hybrid DFT (HSE06) predicts that the Al_Si–Ge_Si center in 4H-silicon carbide [P6_3mc, no. 186] (4H polytype, charge 0, spin 1/2, on the hexagonal site of Si and the hexagonal site of Si, about C1 symmetry, nucleus: Al with 4 C at 1.96 to 2.01 Å, part of the defect, 2.01 Å from the atom with the most spin) (remark: probably depends on the cell's size) has a ²⁷Al quadrupolar coupling constant of 7.07 MHz, a quadrupolar asymmetry parameter ηQ of 0.26, a spin-up minus spin-down electron count in the atom's Voronoi cell of 0.023 electrons, a PAW-sphere s spin population of the atom of -0.003 electrons, a PAW-sphere p spin population of the atom of 0.015 electrons and a d-projected spin magnetization within the atom's PAW sphere of 0.010 electrons.
r²SCAN+rVV10 gives the band of the up-and-down vibration of H bonded to three Mo (mixed with the in-plane vibration of H bonded to three Mo; one mode per cell) at the reacting site after the step aniline → NHPh* + H* (aniline dissociates at a bond to H) on bare molybdenum (110) substrate (supercell cross-section 1.1 nm²) (remark: the product may have lower forms) a contribution of the assigned motion to the band of 66 %.
r²SCAN ΔSCF on r²SCAN+rVV10 geometries predicts that an O atom (in C4H10AlO; bonded to C and Al; accepting an H bond from O) of the adsorbed product of the step O-H* + AlMe2(OiPr) → O-AlMe(OiPr)* + CH4 on hydroxylated α-Al2O3(0001), with 15.3 bridging OH per nm² (coverage 0.73 per nm²) (remark: not checked against measurements; the product may have lower forms) has an O 1s core-level shift with respect to O bound to C and Al in gaseous dimethylaluminum isopropoxide of -2.17 eV and an initial-state part of the O 1s shift (relative to O bonded to C and Al in gaseous AlMe2(OiPr)) of -1.26 eV.
DFT (r2SCAN) gives the (210) surface of Ir [Fm-3m] (15.5 Å slab, relaxed in the 1×1 cell, cut between atomic planes 0.86 Å apart, for the Ir atom 2.42 Å below the outermost atom) a vertical shift from the bulk lattice site (positive towards the vacuum) of -0.01 Å, a lateral displacement relative to the bulk-terminated position of 0.03 Å, a partial charge from Bader analysis of 0.06 e and a closest Ir–Ir separation of 2.58 Å.
r²SCAN with a full core hole gives an O atom (neighbours Ga at 1.85 Å (which has 4 O), Ga at 1.87 Å (4 O), Ga at 1.95 Å (5 O); 3.12 Å from the defect) at an O vacancy (charge 0; the missing O was bonded to 3 Ga; nearest metals Ga at 1.6 Å, Ga at 1.7 Å, Ga at 1.8 Å, Ga at 3.2 Å and Ga at 3.4 Å) in non-crystalline Ga2O3 (smeared by 1 eV, energy axis anchored to the peak position measured for ZnO) (remark: such values missed their lab check; a learned potential made the glass) a X-ray absorption onset E_onset at the O K edge (0.25 Mb criterion) of 532.66 eV, a center of gravity of the O K-edge absorption from 528 to 548 eV of 539.13 eV, a position of the 1st of 4 absorption peaks at the O K edge of 534.3 eV, a position of the 2nd of 4 oxygen K-edge absorption peaks of 536.6 eV, a position of the 3rd of 4 oxygen K-edge X-ray absorption peaks of 540.1 eV and a position of the 4th of 4 absorption peaks at the O K edge of 546.3 eV.
r²SCAN+rVV10 gives the etch step (*O)3Si(CH3) + OH(g) → (*O)3Si(CH2•) + H2O(g) (OH• taking H) on α-cristobalite SiO2 cut along the (101) plane and hydroxylated to 4.9 Q³ Si–OH groups per nm² (supercell cross-section 1.63 nm²) a O-H distance at the transition state (a bond that the reaction forms) of 1.52 Å and a scissile C–H bond length in the transition structure of 1.15 Å.
DFT (r2SCAN) predicts that an O atom (neighbours Ga at 1.86 Å (which has 4 O), In at 2.03 Å (5 O), In at 2.10 Å (6 O)) in amorphous InGaZnO_x (In/Ga/Zn molar ratio 10/1/1) (undefected host, quenched structure no. 7) (remark: not checked against measurements; a learned potential made the glass) has an O 1s BE shift (initial state only) vs. mean O BE of the defect-free film of -0.03 eV.
PBEsol on rescaled r²SCAN geometries gives the Mg-P pair (Mg on Cu's site and P on Cu's site) in cubic copper (Cu) [Fm-3m, no. 225] (108-site supercell, pair separation 2.67 Å, lattice-site separation 2.53 Å, 4 common host neighbors) (remark: the same calculation in r2SCAN missed its lab check on indium's pairs in Cu and Ag) a binding energy (positive for attraction) of 0.032 eV.